Computed values

r2SCAN meta-GGA predicts that As$_{3}$OsPSi$_{4}$ (space group P1) has an atomic volume of 18.3 Å³/atom.
r2SCAN+rVV10 predicts that MnNb$_{2}$S$_{4}$ (space group Pc) has an atomic volume of 17.6 Å³/atom.